Calculated properties

- clean (110) surface of tungsten in comparison with amorphous SiO2 bearing 4.1 OH per square nanometer, initial uptake of HfCl4 after the inhibitor acetylacetone (enol) (100 Pa; a full layer wherever it stays), precursor pressure of 10 Pa: transition-state theory on optB88-vdW//r2SCAN+rVV10 (no better than guessing on published processes) (remark: r2SCAN+rVV10 missed its lab check on sticking probabilities; first steps on ideal surfaces, not a film's selectivity; one patch of a glass that a learned potential made; the limits are for a further step that takes 1 s or no time; the slab has a lower form; this approach missed its lab check on selectivity; uptake on W(110) is rough) lower limit of log10 of the uptake rate on W(110) over that on SiO2 (150 °C) -16.9, lower limit of log10 of the uptake rate on W(110) over that on SiO2 (250 °C) -17.1, lower limit of log10 of the uptake rate on W(110) over that on SiO2 (350 °C) -17.2, upper limit of log10 of the uptake rate on W(110) over that on SiO2 (150 °C) -9.0, upper limit of log10 of the uptake rate on W(110) over that on SiO2 (250 °C) -8.2, upper limit of log10 of the uptake rate on W(110) over that on SiO2 (350 °C) -7.6